According to DFT-HSE06, the (11-20) face of Sc₄C₂F (No. 166) (6.6 Å slab) has a density of states within about 0.2 eV of the Fermi level of 0.374 states/eV per atom. According to r²SCAN+D3(BJ)-ATM, a neutral F vacancy (site 2 of 3) in Rb4KF5 (Immm) (30-atom cell) has a net spin moment of the cell of 1 μB and a largest spin moment on one atom of 0.021 μB. According to DFT (LDA), a sheet of Pt4S3Se3Te2 (Cm) (1 layer) (remark: doubtful: it includes the strain energy of another functional's geometry) has a formation energy of -0.4 eV/atom. According to DFT-HSE06, the (110) face of AuInSn (No. 216) (9.3 Å slab) (remark: doubtful: it includes the strain energy of another functional's geometry) has a surface energy of 0.5 J/m2. According to DFT-HSE06, the (001) face of ZrCoGe (No. 62) (10.7 Å slab) has a density of states within about 0.2 eV of the Fermi level of 0.561 states/eV per atom. According to PBEsol+U, the (10-10) surface of MnHfF6 (R-3) (8.3 Å film) has an electron affinity of 2.9 eV. According to rVV10, a freestanding sheet of W₂S₃Se (No. 7) (2 ML) (remark: doubtful) has an electron affinity of 3.8 eV. According to DFT-PBEsol, a neutral Sn vacancy in ScSnF5 (C2/c) (28-atom cell) has a calculated widest gap near the Fermi level of 2.539 eV and a calculated gap between filled and empty levels of 2.539 eV.